r²SCAN predicts that ordered AlTe$_{0.5}$S$_{0.5}$ (#69) (at 2 gigapascals) has a largest S–ligand distance in the first coordination shell of 2.248 Å and a volumetric strain of -6.691 %.
PBE+D3(BJ) predicts that PtSSe (#12) ((010) biaxial strain, ε = +4.5%) has a largest S–ligand distance in the first coordination shell of 2.438 Å and an out-of-plane strain ε$_⊥$ for the (010) orientation of -2.024 %.
PBEsol predicts that CoMo$_2$S$_4$ (#12) ((001) biaxial strain, ε = +1.5%) has a largest S–ligand distance in the first coordination shell of 2.562 Å and an out-of-plane strain ε$_⊥$ for the (001) orientation of -1.127 %.
PBE+D3(BJ) predicts that WMo2VS8 (Pmm2) (-2.25% biaxial strain in the (100) plane) has a largest S–ligand distance in the first coordination shell of 2.402 Å and an out-of-plane strain ε$_⊥$ for the (100) orientation of 0.704 %.